Crystal & Symmetry & Method & Theoretical bandgap [eV] & observed \\
\hline
Cr2 Li3 Pu1 Se6 & C2/m & HSE06 hybrid DFT & 1.19 & - \\
Cu1 K1 O6 P2 & C2/c & HSE06 hybrid DFT & 4.63 & - \\
Ca8LaPd6 & R-3 & r2SCAN meta-GGA & 0.00 & - \\
scheelite GdTaO$_{4}$ & - & HSE06 hybrid DFT & 6.18 & - \\
Ce1 Ge1 O8 Zr2 & I-42m & HSE06 hybrid DFT & 3.49 & - \\
Cl7 K1 Sb2 & P-1 & HSE06 hybrid DFT & 4.28 & - \\
Ca3 Mg1 & P4/mmm & r2SCAN meta-GGA & 0.00 & - \\
Li1 Mg1 Po2 Rb1 & I-4m2 & HSE06 hybrid DFT & 2.01 & - \\
Ba6 Cl1 I2 N3 & P-3m1 & HSE06 hybrid DFT & 1.91 & - \\
As1 I2 P1 Zn4 & I-4 & HSE06 hybrid DFT & 2.59 & - \\
Co2 Si1 & Pbcm & HSE06 hybrid DFT & 0.00 & Co2 Si1 (Pnma): band gap = 0 eV (metallic, no gap) \\
Al1 Br3 H6 N2 & C2/m & HSE06 hybrid DFT & 4.70 & - \\
Cd1 Li2 P2 Zn1 & R3m & r2SCAN meta-GGA & 1.44 & - \\
Cr1 I6 Rb1 V1 & P312 & HSE06 hybrid DFT & 1.61 & - \\
Mo1 Nb4 Se10 & R3m & HSE06 hybrid DFT & 0.00 & - \\
Ge3 La2 Zn2 & Cmcm & r2SCAN meta-GGA & 0.00 & - \\
C6 Cs2 Fe1 N6 Rb1 & P2$_{1}$/c & HSE06 hybrid DFT & 3.12 & - \\
In1 Mg5 Zn1 & P4/mmm & r2SCAN meta-GGA & 0.00 & - \\
F11 O1 V3 & P-1 & HSE06 hybrid DFT & 3.54 & - \\
LiPaAt6 & C2 & r2SCAN+rVV10 & 1.20 & - \\
Ni7 Yb2 & R-3m & r2SCAN meta-GGA & 0.00 & - \\
Ca1 O3 Pd1 & R-3 & HSE06 hybrid DFT & 3.04 & - \\
Cl8 Pb2 Pu1 & C2/m & HSE06 hybrid DFT & 2.26 & - \\
Y2ScMgN & P4/mmm & r2SCAN meta-GGA & 0.00 & - \\